lone Pt adatom on stepped Ru(0001) at the B step (triangular microfacet); transition-state theory on RPBE with PBEsol's prefactor (remark: the same calculation in r2SCAN+rVV10 missed its lab check on barriers); per-path rate constant for hopping along the foot of the step at 25 °C: 50 s⁻¹; per-path rate constant for hopping along the foot of the step at 100 °C: 6100 s⁻¹; per-path rate constant for hopping along the foot of the step at 250 °C: 1.5e+06 s⁻¹; per-path rate constant for hopping along the foot of the step at 400 °C: 3e+07 s⁻¹
a single Al adatom at a close-packed step of Rh(100); transition-state theory on RPBE with PBEsol's prefactor (remark: the same calculation in r2SCAN+rVV10 missed its lab check on barriers); per-path rate constant for hopping along the foot of the step at 25 °C: 180 s⁻¹; per-path rate constant for hopping along the foot of the step at 100 °C: 24000 s⁻¹; per-path rate constant for hopping along the foot of the step at 250 °C: 6.5e+06 s⁻¹; per-path rate constant for hopping along the foot of the step at 400 °C: 1.4e+08 s⁻¹